Benchmark for Rb2SbBr6 (Fm-3m)

Lattice constant a. In the lab it is 10.67 Å (K2PtCl6 type). Calculations give 10.62 Å with GGA-PBEsol.